Computed values

Ca2CuO3 [Immm], Pt substituting for Cu, 20% Pt by vdW-DF-C09 (remark: doubtful: the average over energy may be far from the value at the Fermi level itself, and can even change the other way) -> N(E) within ~0.4 eV of EF 0.128 states/eV per atom
AlB2 [P6/mmm] by optB88-vdW -> N(E) within ~0.4 eV of EF 0.125 states/eV per atom